DFT results

According to r²SCAN+rVV10, Ru3Bi5 (P-3, #147) has a mean atomic volume of 27.6 Å^3/atom.
According to r2SCAN, Sr4HfV3O12 (Im-3m, #229) has a mean atomic volume of 12.0 Å^3/atom.